First-principles data

PBEsol predicts that the (010) surface of TaNb (Cmmm) (7.0 Å film) has a mean distance to the closest neighbouring atom of 2.785 Å, a film thickness (nucleus to nucleus) of 4.515 Å and a shortest interatomic distance of 2.783 Å.